With r2SCAN + SOC, we obtain for electrons in TlCu3Se2 (C2/m) (remark: The undoped crystal's own electrons and holes change the coefficient by 10 μV/K or more up to 10¹⁸ per cm³ at 300 K, up to 10²⁰ at 600 K and up to 10²⁰ at 900 K, and the second set's often at heavier doping and lower temperature too. Those values hang on the gap, and on giving electrons and holes the same relaxation time. r2SCAN usually makes a gap too narrow. HSE06 gives these bands a gap of 0.62 eV) a highest power factor over relaxation time (with a coefficient of at least 100 microvolt per K, 300 K) of 10 ×10¹⁰ W/(m K² s).
With r2SCAN + SOC, we obtain for holes in YAg2ScO4 (P-3m1) a highest power factor over relaxation time (300 K) of 35 ×10¹⁰ W/(m K² s), a highest power factor over relaxation time (600 K) of 60 ×10¹⁰ W/(m K² s) and a highest power factor over relaxation time (900 K) of 74 ×10¹⁰ W/(m K² s).
Calculations on holes in KZnAs (P6_3/mmc) with r2SCAN + SOC (remark: The undoped crystal's own electrons and holes change the coefficient by 10 μV/K or more up to 10¹⁸ per cm³ at 900 K, and the second set's often at heavier doping and lower temperature too. Those values hang on the gap, and on giving electrons and holes the same relaxation time. r2SCAN usually makes a gap too narrow. HSE06 gives these bands a gap of 1.15 eV) yield a highest power factor over relaxation time (300 K) of 9.4 ×10¹⁰ W/(m K² s), a highest power factor over relaxation time (600 K) of 30 ×10¹⁰ W/(m K² s) and a highest power factor over relaxation time (900 K) of 53 ×10¹⁰ W/(m K² s).
Calculations on holes in Zr2FePdBi2 (I-42d) with r2SCAN + SOC (remark: The undoped crystal's own electrons and holes change the coefficient by 10 μV/K or more up to 10¹⁸ per cm³ at 600 K and up to 10¹⁹ at 900 K, and the second set's often at heavier doping and lower temperature too. Those values, of which some even have their sign reversed, hang on the gap, and on giving electrons and holes the same relaxation time. HSE06 gives these bands a gap of 1.00 eV) yield a highest power factor over relaxation time (300 K) of 24 ×10¹⁰ W/(m K² s), a highest power factor over relaxation time (600 K) of 53 ×10¹⁰ W/(m K² s) and a highest power factor over relaxation time (900 K) of 67 ×10¹⁰ W/(m K² s).
Calculations on electrons in ZnInGaTeS3 (P1) with HSE06 + SOC yield a highest power factor over relaxation time (with a coefficient of at least 100 microvolt per K, 300 K) of 1.9 ×10¹⁰ W/(m K² s), a highest power factor over relaxation time (with a coefficient of at least 100 microvolt per K, 600 K) of 5.8 ×10¹⁰ W/(m K² s) and a highest power factor over relaxation time (with a coefficient of at least 100 microvolt per K, 900 K) of 16 ×10¹⁰ W/(m K² s).
Calculations on electrons in alpha-V2O5 (Pmmn) with r2SCAN + SOC yield a highest power factor over relaxation time (300 K) of 7.7 ×10¹⁰ W/(m K² s), a highest power factor over relaxation time (600 K) of 17 ×10¹⁰ W/(m K² s) and a highest power factor over relaxation time (900 K) of 21 ×10¹⁰ W/(m K² s).
With HSE06 + SOC, we obtain for holes in w-BAs a highest power factor over relaxation time (300 K) of 3.8 ×10¹⁰ W/(m K² s), a highest power factor over relaxation time (600 K) of 13 ×10¹⁰ W/(m K² s) and a highest power factor over relaxation time (900 K) of 26 ×10¹⁰ W/(m K² s).
Calculations on electrons in NaNdS2 (R-3m) with r2SCAN + SOC yield a highest power factor over relaxation time (300 K) of 12 ×10¹⁰ W/(m K² s), a highest power factor over relaxation time (600 K) of 33 ×10¹⁰ W/(m K² s) and a highest power factor over relaxation time (900 K) of 59 ×10¹⁰ W/(m K² s).